Calculated properties

the reaction W(CO)* → W* + CO* on W(110)
functional: harmonic transition-state theory on rev-vdW-DF2
remark: this method missed its lab check on barriers
log10 of the forward rate constant in s⁻¹ (200 °C): 11.6
log10 of the forward rate constant in s⁻¹ (300 °C): 11.8
log10 of the forward rate constant in s⁻¹ (400 °C): 12.0
log10 of the backward rate constant in s⁻¹ (300 °C, per site at unit coverages): 12.0

the reaction CH3C(C)OH* → CH3C(C)O* + H* on Rh(111)
functional: harmonic transition-state theory on r²SCAN+rVV10//rev-vdW-DF2
remark: the same calculation in rev-vdW-DF2 missed its lab check on barriers; the slab's lower magnetic state isn't used
log10 of the forward rate constant in s⁻¹ (200 °C): 8.4
log10 of the forward rate constant in s⁻¹ (300 °C): 9.3
log10 of the forward rate constant in s⁻¹ (400 °C): 9.9
log10 of the backward rate constant in s⁻¹ (300 °C, per site at unit coverages): 8.1

the reaction CH3CH2CH* → CH3CH2C* + H* on Ir(111)
functional: harmonic transition-state theory on r²SCAN+rVV10//rev-vdW-DF2
remark: the same calculation in rev-vdW-DF2 missed its lab check on barriers; the saddle is mainly another motion than the bond's breaking
log10 of the forward rate constant in s⁻¹ (200 °C): 11.7
log10 of the forward rate constant in s⁻¹ (300 °C): 11.9
log10 of the forward rate constant in s⁻¹ (400 °C): 12.0
log10 of the backward rate constant in s⁻¹ (300 °C, per site at unit coverages): 2.1

NH2NH* dissociation to NH2N* + H* over ε-TaN(10-11) with N termination
functional: harmonic transition-state theory on RPBE//rev-vdW-DF2
log10 of the forward rate constant in s⁻¹ (200 °C): 6.1
log10 of the forward rate constant in s⁻¹ (300 °C): 7.3
log10 of the forward rate constant in s⁻¹ (400 °C): 8.2
log10 of the backward rate constant in s⁻¹ (300 °C, per site at unit coverages): -1.5

reaction Ti(CH3)2Cp2* → Ti(CH3)Cp2* + CH3* on Si-terminated C54-TiSi2(111)
functional: harmonic transition-state theory on optB88-vdW//rev-vdW-DF2
remark: the same calculation in rev-vdW-DF2 missed its lab check on barriers; the barrier may be too low, as DFT didn't follow the whole path
log10 of the forward rate constant in s⁻¹ (200 °C): 10.4
log10 of the forward rate constant in s⁻¹ (300 °C): 10.7
log10 of the forward rate constant in s⁻¹ (400 °C): 11.0
log10 of the backward rate constant in s⁻¹ (300 °C, per site at unit coverages): 4.8
log10 of the reaction probability per collision from the gas (300 °C): -0.3

surface reaction BHN(C(CH3)(NCH3))(CH3)(ads) → Me-amd(ads) + BH(ads) on Ni(111), Me-amd: N,N'-dimethylacetamidinate
functional: harmonic transition-state theory on rev-vdW-DF2
remark: this method missed its lab check on barriers
log10 of the forward rate constant in s⁻¹ (200 °C): 4.1
log10 of the forward rate constant in s⁻¹ (300 °C): 5.7
log10 of the forward rate constant in s⁻¹ (400 °C): 6.8
log10 of the backward rate constant in s⁻¹ (300 °C, per site at unit coverages): 9.6

MoO2Cl2_ads + AlH3_ads → AlH3Cl_ads + MoO2Cl_ads over Mo(110)
functional: harmonic transition-state theory on rev-vdW-DF2
remark: this method missed its lab check on barriers; only an estimate, as no saddle converged
log10 of the forward rate constant in s⁻¹ (200 °C, per site at unit coverages): -3.7
log10 of the forward rate constant in s⁻¹ (300 °C, per site at unit coverages): -0.9
log10 of the forward rate constant in s⁻¹ (400 °C, per site at unit coverages): 1.0

reaction MoCl2* + H* → MoCl* + HCl* on Si-terminated tetragonal MoSi2(112)
functional: harmonic transition-state theory on optB88-vdW//rev-vdW-DF2
remark: the same calculation in rev-vdW-DF2 missed its lab check on barriers
log10 of the forward rate constant in s⁻¹ (200 °C, per site at unit coverages): -4.7
log10 of the forward rate constant in s⁻¹ (300 °C, per site at unit coverages): -1.4
log10 of the forward rate constant in s⁻¹ (400 °C, per site at unit coverages): 0.9
log10 of the backward rate constant in s⁻¹ (300 °C, per site at unit coverages): 10.2